DFT results

compound	symmetry	system	theory	total spin population on the O atoms [electrons]	total spin population on the Ru atoms [electrons]	total spin population on the Sn atoms [electrons]
rutile tin dioxide	P42/mnm	ruthenium-for-tin substitution, charge +1, spin 3/2, about D2h symmetry	HSE06	0.79	2.17	0.04